DFT results

Task: estimate the MACE-MPA-0 (machine-learned potential) result for Ni3Fe (R-3m, no. 166) (uniaxial strain ε = -1% along [11-20]).
Answer: energy relative to the unstrained cell 0.833 meV/atom and uniaxial stress, positive in tension -2.450 GPa

Q: What does MACE-MPA-0 (machine-learned potential) give for Ag3Cu3Sn2 (Pm) (-1.5% biaxial strain in the (001) plane)?
A: The energy relative to the unstrained cell is 2.547 meV/atom and the mean in-plane stress, positive in tension is -1.592 GPa.